Computed values

Within HSE06 hybrid DFT, O-site vacancy in 1:5 Ga:Zn amorphous oxide (cation atomic ratio) (mean over 10 sites with 4 Zn around the O site, Fermi level at the conduction band minimum, against ½O2) (remark: a learned potential made the glass; not checked against measurements) is found to have a formation energy (charge 0) of 3.41 eV.

Al(N(CH3)2) adsorbed on W(110) was studied in optB88-vdW//rev-vdW-DF2 (remark: the same calculation in rev-vdW-DF2 missed its lab check), where its formation energy (against Al(s), CH4(g), NH3(g) and H2(g)) equals -0.10 eV.

TaNBr₃/ε-TaN(101̄1) (N-terminated surface) was studied in optB88-vdW//rev-vdW-DF2 (remark: the same calculation in rev-vdW-DF2 missed its lab check), where its formation energy (against Ta(s), HBr(g), NH3(g) and H2(g)) equals -7.92 eV.

SiH₃(ads) on Mo(111) was studied in RPBE//rev-vdW-DF2 (remark: the same calculation in rev-vdW-DF2 missed its lab check), where its formation energy (against SiH4(g) and H2(g)) equals -2.06 eV.